First-principles data

HZO (HfZrO₄) (Pc, #7), substitutional Sr on the Hf site (SrHf), spin-polarized, total moment 2 μB at charge state +2 and 1 μB at charge state +1 / HISS (remark: the same atoms are lower as another defect; such values missed their lab check) / emission linewidth at 0 K for electron capture by the +2 charge state 0.58 eV